{"formula": "YF3(010)", "case": "reaction Y* + 3 F* + 2 C2H6(g) → Y vacancy + YF(C2H5)2(g) + 2 HF(g) at a top Y atom (originally bonded to 8 F), 1.66 nm^2 surface supercell", "xc": "ωB97M-V//r2SCAN+rVV10", "remark": "r2SCAN+rVV10 missed its lab check on which materials etch", "overall reaction energy per atom removed [eV]": 12.09}
{"formula": "amorphous AlF3", "case": "reaction Al* + 3 F* + H2(g) → Al vacancy + AlHF2(g) + HF(g) at a top Al atom (originally bonded to 5 F), 1.39 nm^2 surface supercell", "xc": "rev-vdW-DF2//r2SCAN+rVV10", "remark": "r2SCAN+rVV10 missed its lab check on which materials etch; one site of one small amorphous model", "overall reaction energy per atom removed [eV]": 5.20}
{"formula": "InF3(01-12)", "case": "reaction In* + 3 F* + Si(CH3)3(OCH3)(g) → In vacancy + InF2(OCH3)(g) + SiF(CH3)3(g) at a top In atom (originally bonded to 6 F), 1.17 nm^2 surface supercell", "xc": "RPBE//r2SCAN+rVV10", "remark": "r2SCAN+rVV10 missed its lab check on which materials etch", "overall reaction energy per atom removed [eV]": 3.03}
{"formula": "MgCl2 bulk phase", "sg": "R-3m", "case": "etch reaction MgCl2(s) + 2 C2H6(g) → Mg(C2H5)2(g) + 2 HCl(g)", "xc": "RPBE//r2SCAN+rVV10", "remark": "only r2SCAN+rVV10 has a lab check's verdict", "overall reaction energy per atom removed [eV]": 6.25}
{"formula": "chlorinated (-111)-oriented slab of monoclinic HfO2 with 9.2 × 10¹⁴ chlorine atoms per cm²", "case": "reaction Hf* + 4 Cl* + 4 HBr(g) → Hf vacancy + HfBr4(g) + 4 HCl(g) at a top Hf atom (originally bonded to 4 O and 3 Cl), 1.31 nm^2 surface supercell", "xc": "rev-vdW-DF2//r2SCAN+rVV10", "remark": "r2SCAN+rVV10 missed its lab check on which materials etch; includes the strain of a crowded layer; may include a rearrangement of the surface", "overall reaction energy per atom removed [eV]": 0.82}
{"formula": "clean Cu2O(111) surface", "case": "reaction Cu* + Htfac(g) → Cu vacancy holding 1 H + Cu(tfac)(g) (tfac = trifluoroacetylacetonate) at a top Cu atom (originally bonded to 1 O), 1.24 nm^2 surface supercell", "xc": "rev-vdW-DF2//r2SCAN+rVV10", "remark": "r2SCAN+rVV10 missed its lab check on which materials etch; its electronic state is in doubt", "overall reaction energy per atom removed [eV]": 1.47}
{"formula": "fluorinated β-Ga2O3(010) with 11.6 F/nm²", "case": "reaction Ga* + 3 F* + 3 CH3SH(g) → Ga vacancy + Ga(SCH3)3(g) + 3 HF(g) at a top Ga atom (originally bonded to 3 F and 2 O), 1.37 nm^2 surface supercell", "xc": "r2SCAN+rVV10", "remark": "this method missed its lab check on which materials etch; the surface is metastable, as it has a lower form", "overall reaction energy per atom removed [eV]": 4.50}
{"formula": "amorphous HfOF2", "case": "reaction Hf* + 4 F* + 3 SiCl4(g) → Hf vacancy + HfFCl3(g) + 3 SiFCl3(g) at a top Hf atom (originally bonded to 6 F), 1.39 nm² cell", "xc": "r2SCAN+rVV10", "remark": "this method missed its lab check on which materials etch; one site of one small amorphous model", "overall reaction energy per atom removed [eV]": 1.88}
{"formula": "clean (0001) face of hexagonal-phase La2O3", "case": "reaction La* + 3 HCl(g) + PEt3(g) → La vacancy holding 3 H + LaCl3(PEt3)(g) at a top La atom (originally bonded to 6 O), 1.20 nm^2 surface supercell", "xc": "rev-vdW-DF2//r2SCAN+rVV10", "remark": "not checked against measurements", "overall reaction energy per atom removed [eV]": -2.14}
{"formula": "HfF4 bulk phase", "sg": "C2/c", "case": "etch reaction HfF4(s) + 4 Hacac(g) → Hf(acac)4(g) + 4 HF(g)", "xc": "r2SCAN+rVV10", "overall reaction energy per atom removed [eV]": 2.68}
{"formula": "CuCl2 bulk phase", "sg": "C2/m", "case": "etch reaction CuCl2(s) + CO(g) → CuCl2(CO)(g)", "xc": "RPBE//r2SCAN+rVV10", "remark": "only r2SCAN+rVV10 has a lab check's verdict", "overall reaction energy per atom removed [eV]": 0.08}
{"formula": "fluorinated (110)-oriented rutile SnO2 with a surface fluorine concentration of 9.3 atoms nm⁻²", "case": "reaction Sn* + 4 F* + HCOOH(g) → Sn vacancy + SnF3(HCOO)(g) + HF(g) at a top Sn atom (originally bonded to 5 O and 1 F), 1.29 nm^2 surface supercell", "xc": "rev-vdW-DF2//r2SCAN+rVV10", "remark": "r2SCAN+rVV10 missed its lab check on which materials etch; sensitive to the slab's thickness", "overall reaction energy per atom removed [eV]": 4.51}